Computed values

Q: What does LDA give for MnS2 [P-3m1]?
A: The net spin moment is 0.77 μB/atom.

Task: estimate the LDA result for rhombohedral PrRbS<sub>2</sub> [R-3m] (+1.5% biaxial strain in the (0001) plane, other dimensions held).
Answer: net spin moment 0.50 μB/atom

Q: What does SCAN+rVV10 give for hexagonal CrNa<sub>6</sub>S<sub>4</sub> [P6<sub>3</sub>mc] (spins alternating (0001) planes)?
A: The net spin moment is 0.00 μB/atom.

Q: What does HSE06 give for CrTlF6 [R-3]?
A: The net spin moment is 0.12 μB/atom.

Q: What does r²SCAN give for Cr3AgSe8 [C2/m] (spins ferromagnetic)?
A: The net spin moment is 0.31 μB/atom.

Q: What does sX-LDA give for tetragonal neptunium(IV) fluoride (NpF<sub>4</sub>) [I4<sub>1</sub>/amd]?
A: The net spin moment is 0.60 μB/atom.

Task: estimate the BLYP result for hexagonal Fe<sub>5</sub>Si [P-62m] (-0.5% biaxial strain in the (0001) plane).
Answer: net spin moment 1.89 μB/atom

Task: estimate the PBEsol result for monoclinic Pd<sub>2</sub>Co<sub>3</sub>Ni<sub>2</sub> [C2/m].
Answer: net spin moment 1.05 μB/atom

Task: estimate the r²SCAN result for CoTiRhSe4 [Cm].
Answer: net spin moment 0.29 μB/atom

Q: What does PBEsol give for hexagonal Mn<sub>2</sub>Pu [P6<sub>3</sub>/mmc] (remark: doubtful: the run may have ended in a false, metastable or unconverged electronic or spin state)?
A: The net spin moment is 0.14 μB/atom.

Task: estimate the PBEsol result for rhombohedral GaNiF<sub>6</sub> [R-3] (spins ferromagnetic).
Answer: net spin moment 0.12 μB/atom

Q: What does GAM give for monoclinic FeS<sub>2</sub>I [C2/m] (+3% biaxial strain in the (001) plane)?
A: The net spin moment is 0.00 μB/atom.

Q: What does HSE06 give for monoclinic FeMnB<sub>8</sub> [P2/m]?
A: The net spin moment is 0.07 μB/atom.

Task: estimate the AM05 result for tetragonal Pd<sub>4</sub>PtFeMn<sub>4</sub> [P4mm] (remark: not the ground state).
Answer: net spin moment 2.07 μB/atom

Q: What does TPSSh give for triclinic Fe<sub>2</sub>As<sub>2</sub>N<sub>3</sub>Br<sub>3</sub> [P1]?
A: The net spin moment is 0.00 μB/atom.

Q: What does HSE06 give for monoclinic VMn<sub>2</sub>S<sub>4</sub> [C2/m]?
A: The net spin moment is 1.28 μB/atom.

Task: estimate the LDA (VWN) result for trigonal PtReS<sub>3</sub>Se [P3m1].
Answer: net spin moment 0.13 μB/atom

Task: estimate the revTPSS result for tetragonal Al<sub>3</sub>Co<sub>2</sub>Ni [I4/mmm].
Answer: net spin moment 0.19 μB/atom

Task: estimate the HSE06 result for Ag2CoGeSe4 [Pmn21] (spins up-up-down-down).
Answer: net spin moment 0.00 μB/atom

Q: What does r²SCAN give for monoclinic Mn<sub>4</sub>CoFe [P2<sub>1</sub>/m] (on the lattice of FeCoNi4) (remark: doubtful)?
A: The net spin moment is 1.42 μB/atom.

Q: What does r2SCAN+rVV10 give for triclinic FeS<sub>6</sub>F<sub>2</sub> [P-1] (spins ferromagnetic)?
A: The net spin moment is 0.44 μB/atom.

Q: What does TASK give for triclinic C<sub>10</sub>H<sub>14</sub>FeN<sub>4</sub>O<sub>12</sub> [P-1] (at 2 GPa)?
A: The net spin moment is 0.10 μB/atom.

Task: estimate the PBEsol result for hexagonal Al<sub>3</sub>MnNi<sub>2</sub>Y<sub>3</sub> [P-62m] (-2.25% biaxial strain in the (0001) plane).
Answer: net spin moment 0.33 μB/atom

Q: What does rMS-RPBEl give for TmMn2Ge2 [I4/mmm] (+1.5% biaxial strain in the (110) plane)?
A: The net spin moment is 1.20 μB/atom.

Q: What does SCAN+rVV10 give for hexagonal GaHgGd [P6<sub>3</sub>/mmc]?
A: The net spin moment is 2.52 μB/atom.

Task: estimate the LDA+U result for tetragonal MnMgRb<sub>2</sub>F<sub>6</sub> [P4/mmm] (remark: not the ground state).
Answer: net spin moment 0.50 μB/atom

Task: estimate the GAM result for rhombohedral Bi<sub>2</sub>RuKO<sub>6</sub> [R3].
Answer: net spin moment 0.30 μB/atom

Q: What does LAK give for monoclinic C<sub>5</sub>H<sub>13</sub>Cl<sub>3</sub>N<sub>2</sub>Mn [P2<sub>1</sub>]?
A: The net spin moment is 0.21 μB/atom.

Task: estimate the HSE06 result for trigonal Sn<sub>2</sub>AuCo<sub>9</sub> [P-3m1].
Answer: net spin moment 1.28 μB/atom

Task: estimate the rev-vdW-DF2 result for orthorhombic WFeO<sub>4</sub>Cl [Pmmn] (spins 90° spiral).
Answer: net spin moment 0.00 μB/atom

Q: What does OFR2 give for rhombohedral Fe<sub>6</sub>Si [R-3m] (at 2.5 GPa)?
A: The net spin moment is 1.75 μB/atom.

Q: What does r²SCAN give for tetragonal Al<sub>2</sub>PdRhFe<sub>2</sub>Ti<sub>2</sub> [P-4m2] (remark: doubtful)?
A: The net spin moment is 0.12 μB/atom.